First-principles data

| Formula | Case | Theory | Remark | Result |
|---|---|---|---|---|
| amorphous SiCN:H dielectric whose H atomic fraction is 21% (represented by Si46N32C26H28) | reaction Si-N + NH3 → Si-NH2 + H-N of one molecule with one Si-N bond, attack on one representative Si center with 1 H, 2 N and 1 C neighbors, breaking its 1.73 Å bond to the N that bridges 3 Si at 123° and 126° to that bond | r2SCAN+rVV10 | the glass is a bond-switching model; other bonds change too; this glass's gap and easiest reactions may be those of defects | zero-point correction to the energy of the molecule beside the bond before it reacts (relative to the free gas and the empty glass) 0.19 eV |
| Si28B6P4O75 glass (a borophosphosilicate with Si, B and P in the atomic proportions 14:3:2) | reaction B-O + HCl → B-Cl + H-O of one molecule with one B-O bond, for one 1.35 Å bond taken as typical, with O (linking 1 B and 1 Si at 142°) displaced from the attacked B (3-fold coordinated by O) | r2SCAN+rVV10 | the glass is a bond-switching model | zero-point correction to the energy of the molecule beside the bond before it reacts (relative to the free gas and the empty glass) 0.05 eV; zero-point correction to the reaction energy (from the free gas and the empty glass) 0.13 eV |
| a-SiOₓ (x = 1.5, Si44O66 model) | reaction Si-O + H2O → Si-OH + H-O of one molecule with one Si-O bond, scissile bond of 1.63 Å chosen to give a low-energy product, attacked Si center 4-fold coordinated by O, departing O 2-fold by Si with a bond angle of 153° | r2SCAN+rVV10 | the glass is a bond-switching model | zero-point correction to the energy of the molecule beside the bond before it reacts (relative to the free gas and the empty glass) 0.10 eV; zero-point correction to the transition-state energy (relative to the free gas and the empty glass) 0.00 eV; zero-point correction to the reaction energy (from the free gas and the empty glass) 0.11 eV |
| amorphous silicon nitride with excess silicon and 13 at.% incorporated H (SiN:H, simulated as Si52N56H16) | reaction Si-H + H2O → Si-OH + H2 of one molecule with one Si-H bond, at one 1.49 Å bond picked for a low transition state and for a low product, with the attacked Si bonded to 2 H and 2 N, and the leaving H to 1 Si | r2SCAN+rVV10 | the glass is a bond-switching model | zero-point correction to the energy of the molecule beside the bond before it reacts (relative to the free gas and the empty glass) 0.09 eV; zero-point correction to the transition-state energy (relative to the free gas and the empty glass) -0.07 eV; zero-point correction to the reaction energy (from the free gas and the empty glass, with the by-product removed to the gas) -0.14 eV |
| amorphous Si2N2O | reaction Si-O + HCl → Si-Cl + H-O of one molecule with one Si-O bond, at one 1.6 Å bond picked as typical, with the attacked Si bonded to 3 O and 1 N, and the leaving O to 2 Si at an angle of 145° to the bond | r2SCAN+rVV10 | a learned potential made the glass | zero-point correction to the energy of the molecule beside the bond before it reacts (relative to the free gas and the empty glass) 0.11 eV |
| H12Si108 model of a-Si:H with 10% H | reaction Si-Si + H2 → Si-H + H-Si of one molecule with one Si-Si bond, at one 2.43 Å bond picked for a low product, with the attacked Si bonded to 4 Si, and the leaving Si to 4 Si at angles of 62°, 91° and 119° to the bond | r2SCAN+rVV10 | a learned potential made the glass; some cells of the glass have a lower form | zero-point correction to the energy of the molecule beside the bond before it reacts (relative to the free gas and the empty glass) 0.09 eV; zero-point correction to the reaction energy (from the free gas and the empty glass) 0.14 eV |
| glassy phosphosilicate network of composition Si32P4O74 with 0.125 P atoms per Si | reaction Si-O + HCl → Si-Cl + H-O of one molecule with one Si-O bond, breaking one 1.63 Å bond, chosen for its low saddle-point energy, between an attacked Si with 4 O ligands and a leaving O linking 2 Si at an angle of 127° | r2SCAN+rVV10 | the glass is a bond-switching model | zero-point correction to the energy of the molecule beside the bond before it reacts (relative to the free gas and the empty glass) 0.04 eV; zero-point correction to the reaction energy (from the free gas and the empty glass) 0.13 eV |
| methyl-terminated OSG (SiCOH) with Me/Si ≈ 0.67 (Si27C18O45H54 cell) | reaction Si-CH3 + HF → Si-F + CH4 of one molecule with one Si-CH3 bond, attack at the Si of one SiO3C1 unit, 1.84 Å bond taken as typical, leaving C attached to 3 H and 1 Si at 110°, 111° and 111° to this bond | r2SCAN+rVV10 | the glass is a bond-switching model | zero-point correction to the energy of the molecule beside the bond before it reacts (relative to the free gas and the empty glass) 0.08 eV; zero-point correction to the transition-state energy (relative to the free gas and the empty glass) -0.02 eV; zero-point correction to the reaction energy (from the free gas and the empty glass, with the by-product removed to the gas) 0.04 eV |